Relaxed structures from a DFT study of the aqueous cleavage of the Si-H bond of SiH(SiH3)(OH)-H (a cluster model of silicon) by HF; 3 further explicit waters

They can include metastable forms and fragments. Learned potentials proposed many of the starting structures.

The reactants' complex (1 F, 13 H, 4 O and 2 Si atoms, singlet), relaxed in B3LYP-D4 in a continuum of water:
20
pbc="F F F"
O -0.882 0.443 1.477
Si -0.624 1.983 0.896
Si 0.273 1.942 -1.279
H -1.894 2.761 0.9
F -0.208 -2.165 -1.71
O -2.206 -1.231 -0.107
O 1.881 -1.744 -0.604
O 1.362 -1.073 1.916
H -1.417 -0.176 0.899
H 0.32 2.622 1.846
H 1.594 1.258 -1.296
H 0.456 3.331 -1.781
H -0.639 1.223 -2.208
H 0.694 -1.971 -1.241
H -2.867 -0.778 -0.654
H -1.536 -1.569 -0.741
H 2.316 -0.967 -0.993
H 1.707 -1.502 0.354
H 0.526 -0.55 1.85
H 1.145 -1.835 2.476

The products' complex (1 F, 13 H, 4 O and 2 Si atoms, singlet), relaxed in B3LYP-D4 in a continuum of water:
20
pbc="F F F"
O 0.335 0.33 -1.475
Si -1.183 -0.236 -1.713
Si -1.812 -1.8 -0.075
H -2.299 2.148 0.82
F -1.228 -1.013 -3.153
O 2.341 0.396 1.838
O 0.86 2.288 0.49
O 2.154 -1.199 -0.361
H 3.229 0.746 2.006
H -2.066 0.936 -1.881
H -0.902 -2.973 -0.144
H -1.709 -1.184 1.272
H -3.21 -2.253 -0.3
H 1.032 -0.294 -1.095
H 0.62 1.696 -0.256
H 1.837 1.147 1.436
H 1.804 -2.067 -0.108
H 0.016 2.469 0.933
H 2.283 -0.706 0.491
H -2.102 1.571 1.276

An intermediate (1 F, 13 H, 4 O and 2 Si atoms, singlet), relaxed in B3LYP-D4 in a continuum of water:
20
pbc="F F F"
O 0.474 -0.28 -0.701
Si -0.773 0.827 -1.558
Si -2.451 -0.833 -1.547
H 0.123 0.965 -2.741
F -1.938 1.961 -2.293
O 2.47 0.983 0.448
O 1.663 0.344 2.71
O -0.239 -0.951 1.744
H 0.749 -1.046 -1.229
H -0.618 1.743 -0.394
H -1.945 -2.214 -1.291
H -3.462 -0.556 -0.482
H -3.212 -0.885 -2.83
H 1.337 1.126 3.19
H 1.767 0.49 -0.087
H 3.321 0.58 0.217
H 2.085 0.67 1.783
H 0.825 -0.231 2.405
H -0.171 -1.909 1.881
H -0.006 -0.787 0.776

An intermediate (1 F, 13 H, 4 O and 2 Si atoms, singlet), relaxed in B3LYP-D4 in a continuum of water:
20
pbc="F F F"
O 0.684 0.636 -1.134
Si 1.516 1.922 0.51
Si 0.141 0.639 1.917
H 2.762 1.305 0.009
F 2.21 2.967 1.65
O -2.018 0.656 -1.477
O 0.871 -2.105 -0.799
O -1.929 -1.99 -0.748
H -0.293 0.727 -1.287
H 0.881 2.949 -0.343
H -1.291 0.803 1.548
H 0.29 1.03 3.346
H 0.474 -0.807 1.804
H 0.836 -0.334 -1.047
H -2.1 -0.285 -1.18
H -2.428 1.178 -0.77
H 1.295 -2.359 0.037
H 1.285 -2.664 -1.477
H -2.231 -2.161 0.157
H -0.953 -2.109 -0.718
